Computed values

formula & case & method & remark & free energy of the pre-reaction complex with respect to the isolated reactants at 25 °C [kJ/mol] & Gibbs energy of activation Δ‡G for TS1 measured from the isolated reactants (formation of the Si-F bond, 25 °C) [kJ/mol] & Gibbs energy of the addition intermediate at 25 °C measured from the isolated reactants [kJ/mol] & ΔG of TS2 vs. separated reactants (Si–O cleavage, 25 °C) [kJ/mol] & product-complex free energy at 25 °C, referenced to the free reactants [kJ/mol] \\
\hline
F⁻ cleavage of the Si-O bond in Si(C6H5)(OH)2-OSiH3, a cluster model of a low-k film or silane monolayer, in aqueous solution & 3 additional explicit water molecules, 1 M etchant, associative mechanism & r2SCAN-D4/SMD//B3LYP-D4 & this method missed its lab check & 0.4 & 27.7 & 27.2 & 51.0 & 13.3 \\